At the r²SCAN level, Cr2Sr5O7 in Immm shows a density of 5.12 g cm⁻³, a decomposition energy (negative if stable) of 11 meV per atom and a crystal binding energy relative to isolated atoms of 5.29 eV atom⁻¹.

According to DD-r²SCANH with spin-orbit coupling, Be3LaH9 in P1 has a smallest vertical gap relative to the band gap E_g, both from DD-r2SCANH of 0.27 eV.